Calculated properties

According to HSE12s+SOC, B substituting for P in MnP-type WP in Pnma (1 in 16) has a N(E) within ~0.4 eV of E_F of 0.314 states/eV per atom.
According to HSE, orthorhombic NbW4Mo in Amm2, No. 38 has a N(E) within ~0.4 eV of E_F of 0.330 states/eV per atom.